Calculated properties

Compound & Case & Theory & Remark & Result \\
\hline
substitutional F on the O site in amorphous Ga-Zn-O (Ga:Zn = 1:5) & n-type limit (E$_F$ at the CBM), ½F$_2$ and ½O$_2$ reservoirs, O site with pre-defect bonds to Zn of 1.82, 2.05, 2.12 and 2.18 Å & DFT-HSE06 & a learned potential made the glass; not checked against measurements; one site in one model & energy of formation for charge state +1 -0.65 eV; energy of formation for charge state -1 -0.33 eV \\
substitutional N at the O site in a-InGaZnO with In:Ga:Zn = 1:3:2 & for E$_F$ at the conduction band minimum and ½N$_2$ and ½O$_2$ reservoirs, at the oxygen site formerly bound to gallium at 1.85, 1.87 and 1.89 Å & DFT-HSE06 & a learned potential made the glass; not checked against measurements, and a related check on crystals missed; a single hole may be bound too weakly; one site in one model & energy of formation for charge state 0 4.44 eV \\
single H2O inserted into amorphous In-Ga-Zn oxide (1:1:4 cation ratio) as an intact molecule or an OH pair & at a site beside a void where it rests at charge 0 as two hydroxyls, with O bonded to Zn at 1.97 Å, Zn at 1.98 Å, Zn at 2.00 Å, and O bonded to Zn at 1.88 Å, Zn at 2.10 Å, Ga at 2.14 Å, Fermi level at the conduction band minimum, against water vapour & HSE06 (relaxed in HSE06) & a learned potential made the glass; not checked against measurements, and a related check on crystals missed; without dispersion; one site in one model; the glass itself moved as HSE06 relaxed it & energy of formation for charge state 0 -0.98 eV \\
substitutional F at the O site in a-InGaZnO with In:Ga:Zn = 3:1:1 & for E$_F$ at the conduction band minimum and ½F$_2$ and ½O$_2$ reservoirs, at the oxygen site formerly bound to indium at 2.03, 2.06 and 2.09 Å & HSE06 (relaxed in HSE06) & a learned potential made the glass; not checked against measurements; one site in one model; includes a lasting rearrangement of the glass & energy of formation for charge state -1 0.90 eV \\